Compound	Symmetry	Theory	Average volume per atom [Å³ per atom]
In4GaAl2Sb7	R3m	MACE-MPA-0 (machine-learned potential)	33
La<sub>2</sub>YTaO<sub>7</sub>	Cmmm, No. 65	MACE-MPA-0 (machine-learned potential)	15
TaPd<sub>5</sub>	F-43m, No. 216	MACE-MPA-0 (machine-learned potential)	16
SnHfS<sub>4</sub>	P-3m1, No. 164	PET-OMAD-S+D3(BJ) (machine-learned potential)	21